First-principles data

With r2SCAN, we obtain for CdPt₂Sc [I4̄m2] a ρ of 13.35 g/cm³, an average nearest-neighbor distance of 2.783 angstrom, a lattice constant a of 3.935 angstrom, a c-axis length of 8.795 angstrom and an average nearest-neighbor distance at the 12-coordinate Cd site of 2.895 angstrom.

With r2SCAN, we obtain for AgCu₂Ti [I4̄m2] a ρ of 8.303 g/cm³, an average nearest-neighbor distance of 2.686 angstrom, a lattice constant a of 3.930 angstrom, a c-axis length of 7.325 angstrom and an average nearest-neighbor distance at the 12-coordinate Ti site of 2.717 angstrom.

With HSE06, we obtain for Se₄SiTl₂Zn [I4̄2m] a ρ of 6.375 g/cm³, an average nearest-neighbor distance of 2.551 angstrom, a lattice constant a of 8.142 angstrom, a c-axis length of 6.428 angstrom and an average nearest-neighbor distance at the 4-coordinate Zn site of 2.511 angstrom.

With PBEsol, we obtain for CaSb₂ [Cmcm] a ρ of 5.785 g/cm³, an average nearest-neighbor distance of 3.111 angstrom, a lattice constant a of 4.607 angstrom, a b-axis lattice constant of 16.58 angstrom, a c-axis length of 4.263 angstrom and an average nearest-neighbor distance at the 2-coordinate Sb site of 3.062 angstrom.

Calculations on zircon-type LuO₄V with r2SCAN yield a ρ of 6.248 g/cm³, an average nearest-neighbor distance of 1.800 angstrom, a lattice constant a of 7.033 angstrom, a c-axis length of 6.230 angstrom and a mean bond length at the Lu site for 8-fold coordination of 2.331 angstrom. Experiment gives it a density of 6.23 g/cm³ (zircon type) and a = 7, c = 6.21 Å (ZrSiO4 type).

Calculations on CGe₃ [R3m] with PBEsol yield a ρ of 5.591 g/cm³, an average nearest-neighbor distance of 2.118 angstrom, a lattice constant a of 3.604 angstrom, a c-axis length of 18.21 angstrom and an average nearest-neighbor distance at the 4-coordinate C site of 2.117 angstrom.

Calculations on Pt₃Zn [I4/mmm] with r2SCAN yield a ρ of 18.16 g/cm³, an average nearest-neighbor distance of 2.750 angstrom, a lattice constant a of 3.934 angstrom, a c-axis length of 7.689 angstrom and an average nearest-neighbor distance at the 12-coordinate Pt site of 2.761 angstrom.

With HSE06, we obtain for Br₆Na₂PbSr [R3] a ρ of 3.976 g/cm³, an average nearest-neighbor distance of 2.974 angstrom, a lattice constant a of 7.615 angstrom, a c-axis length of 20.46 angstrom and an average nearest-neighbor distance at the 6-coordinate Pb site of 3.050 angstrom.

Calculations on Ca₂GePd₂Ru₂Si₃ [C2] with r2SCAN yield a ρ of 6.296 g/cm³, an average nearest-neighbor distance of 2.547 angstrom, a lattice constant a of 5.807 angstrom, a b-axis lattice constant of 10.20 angstrom, a c-axis length of 5.809 angstrom and a ∠(a, c) of the conventional cell of 90.25 deg.

With PBEsol, we obtain for Ag₅Cr [Cmmm] a ρ of 9.923 g/cm³, an average nearest-neighbor distance of 2.841 angstrom, a lattice constant a of 4.056 angstrom, a b-axis lattice constant of 12.10 angstrom, a c-axis length of 4.033 angstrom and an average nearest-neighbor distance at the 12-coordinate Ag site of 2.859 angstrom.

Calculations on BaF₆Si [Fm3̄m] with r2SCAN yield a ρ of 2.951 g/cm³, an average nearest-neighbor distance of 1.806 angstrom, a lattice constant a of 8.567 angstrom and an average nearest-neighbor distance at the 6-coordinate Ba site of 2.590 angstrom. When BaF6Si (R-3m) is measured, the density is 4.29 g/cm³ (294 K).

Calculations on GeInTe₃ [P3̄1m] with r2SCAN+D3(BJ) yield a ρ of 5.892 g/cm³, an average nearest-neighbor distance of 2.659 angstrom, a lattice constant a of 7.211 angstrom, a c-axis length of 7.138 angstrom and an avg. 1NN shell distance (Te site) of 2.601 angstrom.

With r2SCAN, we obtain for Al2Si2AsP [Cm] a ρ of 2.809 g/cm³, an average nearest-neighbor distance of 2.367 angstrom, a lattice constant a of 20.45 angstrom, a b-axis lattice constant of 3.911 angstrom, a c-axis length of 6.767 angstrom and a ∠(a, c) of the conventional cell of 109.3 deg.

With r2SCAN, we obtain for Ge₃Nb₄SiZr₄ [I4mm] a ρ of 7.319 g/cm³, an average nearest-neighbor distance of 2.761 angstrom, a lattice constant a of 5.436 angstrom, a c-axis length of 15.09 angstrom and an average nearest-neighbor distance at the 8-coordinate Nb site of 2.738 angstrom.

Calculations on Se₃Y₂ [P3̄m1] with PBEsol yield a ρ of 5.354 g/cm³, an average nearest-neighbor distance of 2.820 angstrom, a lattice constant a of 4.456 angstrom, a c-axis length of 7.478 angstrom and an avg. 1NN shell distance (Se site) of 2.942 angstrom. Measurements on Se3Y2 (Fddd) find a density of 5.13 g/cm³.

With r2SCAN, we obtain for GaO₆RuSr₂ [Fm3̄m] (remark: not the ground state) a ρ of 6.177 g/cm³, an average nearest-neighbor distance of 2.108 angstrom, a lattice constant a of 7.804 angstrom and an average nearest-neighbor distance at the 6-coordinate Ga site of 1.959 angstrom.

With r2SCAN, we obtain for CdCuLa₂Si₂ [P6̄m2] a ρ of 6.035 g/cm³, an average nearest-neighbor distance of 2.742 angstrom, a lattice constant a of 4.342 angstrom, a c-axis length of 8.593 angstrom and an average nearest-neighbor distance at the 3-coordinate Cd site of 2.507 angstrom.

Calculations on Ca₆Ni₃PdRh₂ [Immm] with r2SCAN yield a ρ of 5.071 g/cm³, an average nearest-neighbor distance of 2.928 angstrom, a mean bond length at the Pd site for 8-fold coordination of 2.979 angstrom and a mean bond length at the Rh site for 8-fold coordination of 2.945 angstrom.

With HSE06, we obtain for Bi₂NaRbS₄ [C2] a ρ of 4.527 g/cm³, an average nearest-neighbor distance of 2.698 angstrom, a lattice constant a of 8.769 angstrom, a b-axis lattice constant of 9.111 angstrom, a c-axis length of 7.142 angstrom and a ∠(a, c) of the conventional cell of 122.7 deg.

Calculations on Be₂STe [P2/m] with HSE06+D3 yield a ρ of 3.770 g/cm³, an average nearest-neighbor distance of 2.175 angstrom, a lattice constant a of 6.324 angstrom, a b-axis lattice constant of 3.696 angstrom, a c-axis length of 6.814 angstrom and a ∠(a, c) of the conventional cell of 100.7 deg.

With r2SCAN, we obtain for LuZr3Al8 [P3m1] a ρ of 5.133 g/cm³, an average nearest-neighbor distance of 2.782 angstrom, a lattice constant a of 5.304 angstrom, a c-axis length of 8.822 angstrom and an average nearest-neighbor distance at the 16-coordinate Lu site of 3.174 angstrom.

Calculations on Ba₂KO₅Sb [Immm] with r2SCAN yield a ρ of 5.422 g/cm³, an average nearest-neighbor distance of 2.262 angstrom, a lattice constant a of 4.091 angstrom, a b-axis lattice constant of 6.416 angstrom, a c-axis length of 12.03 angstrom and an average nearest-neighbor distance at the 6-coordinate Sb site of 2.015 angstrom.

With r2SCAN, we obtain for N₃O₄Si₂Y₃ [I4̄m2] a ρ of 5.661 g/cm³, an average nearest-neighbor distance of 2.003 angstrom, a lattice constant a of 3.550 angstrom, a c-axis length of 19.97 angstrom and an avg. 1NN shell distance (Y site) of 2.522 angstrom.

With PBEsol, we obtain for MnAuGa [P63/mmc] a ρ of 11.71 g/cm³, an average nearest-neighbor distance of 2.601 angstrom, a lattice constant a of 4.361 angstrom, a c-axis length of 5.535 angstrom and an average nearest-neighbor distance at the 11-coordinate Au site of 2.757 angstrom.

With r2SCAN, we obtain for Cu₂In₂SSeTe₂ [C2] a ρ of 5.675 g/cm³, an average nearest-neighbor distance of 2.453 angstrom, a lattice constant a of 13.31 angstrom, a b-axis lattice constant of 5.942 angstrom, a c-axis length of 5.981 angstrom and a ∠(a, c) of the conventional cell of 116.6 deg.

With HSE06+D3, we obtain for GeCl2 [Pnma] a ρ of 2.519 g/cm³, an average nearest-neighbor distance of 2.137 angstrom, a lattice constant a of 6.826 angstrom, a b-axis lattice constant of 4.205 angstrom, a c-axis length of 13.19 angstrom and a mean bond length at the Ge site for 2-fold coordination of 2.137 angstrom.

Calculations on Mg3Zn3SnO8 [C2/m] with r2SCAN yield a ρ of 5.429 g/cm³, an average nearest-neighbor distance of 2.094 angstrom, a lattice constant a of 8.567 angstrom, a b-axis lattice constant of 8.583 angstrom, a c-axis length of 6.055 angstrom and a ∠(a, c) of the conventional cell of 134.9 deg.

Calculations on BiLa₂SbY₂ [Imma] with r2SCAN yield a ρ of 6.780 g/cm³, an average nearest-neighbor distance of 3.318 angstrom, a lattice constant a of 6.572 angstrom, a b-axis lattice constant of 6.573 angstrom, a c-axis length of 17.83 angstrom and a mean bond length at the Bi site for 9-fold coordination of 3.360 angstrom.

With r2SCAN, we obtain for BiCuS₄Zr [Imma] a ρ of 5.231 g/cm³, an average nearest-neighbor distance of 2.437 angstrom, a lattice constant a of 7.524 angstrom, a b-axis lattice constant of 7.606 angstrom, a c-axis length of 10.92 angstrom and an average nearest-neighbor distance at the 6-coordinate Zr site of 2.597 angstrom.

With r2SCAN, we obtain for Mg3CuZn2 [P4/mmm] a ρ of 4.453 g/cm³, an average nearest-neighbor distance of 2.767 angstrom, a lattice constant a of 3.118 angstrom, a c-axis length of 10.25 angstrom and an average nearest-neighbor distance at the 8-coordinate Cu site of 2.701 angstrom.

With r2SCAN, we obtain for AlMo₂N₄V [P3m1] a ρ of 6.014 g/cm³, an average nearest-neighbor distance of 1.894 angstrom, a lattice constant a of 3.130 angstrom, a c-axis length of 10.60 angstrom and an average nearest-neighbor distance at the 4-coordinate V site of 1.875 angstrom.

With r2SCAN, we obtain for Ti2Nb3 [R-3m] a ρ of 7.061 g/cm³, an average nearest-neighbor distance of 2.747 angstrom, a lattice constant a of 4.654 angstrom, a c-axis length of 14.08 angstrom and an average nearest-neighbor distance at the 8-coordinate Nb site of 2.837 angstrom.